crystal  space group  system  theory  remark  energy of formation [eV]
Au$_5$Cu$_7$  C2/m, No. 12  neutral interstitial oxygen (O$_{\mathrm{i}}$), 36-atom supercell, Au-rich conditions  BEEF-vdW  doubtful: it includes the strain energy of another functional's geometry  0.31
Mg$_3$Si$_2$  P4/mbm, No. 127  neutral missing magnesium atom (v$_{\mathrm{Mg}}$) (4-fold site), 40-atom supercell, Si-rich conditions  SCAN+rVV10  doubtful: it includes the strain energy of another functional's geometry  1.28
HfZr$_5$NbN$_7$  R3m, No. 160  neutral missing zirconium atom (v$_{\mathrm{Zr}}$) (site 1 of 5), 42-atom host supercell, chemical potentials taken from the elemental phases  DFT-r2SCAN  -  2.04
TiPt9Pd2  P4/mmm  neutral Ti-on-Pt antisite (site 1 of 4), 24-atom cell, from the pure elements  DFT-HSE06  doubtful: it includes the strain energy of another functional's geometry  -1.04